Simulation summary

With r2SCAN+SOC, we obtain for a neutral indium-site vacancy (V(In)) (site 2 of 4) in monoclinic indium gallium arsenide In2GaAs3 (space group Pm, #6) (24-atom cell, μi = μi(pure element)) (remark: doubtful: it includes the strain energy of another functional's geometry) a ΔEf of 3.63 eV.
Calculations on a neutral oxygen self-interstitial (O(i)) in alpha-BiSeO3Cl (24-atom cell, μi = μi(pure element)) with GGA-PBEsol yield a ΔEf of 0.45 eV.
Calculations on a neutral cadmium-site vacancy (V(Cd)) in tetragonal Cd2OTe (space group I-42d, #122) (32-atom cell, μi = μi(pure element)) with HSE (remark: doubtful: it includes the strain energy of another functional's geometry) yield a ΔEf of 2.04 eV.
With GGA-PBEsol, we obtain for a neutral barium-site vacancy (V(Ba)) in tetragonal barium gold germanide Ba2Au5Ge3 (space group P-4m2, #115) (30-atom cell, μi = μi(pure element)) a ΔEf of 3.81 eV.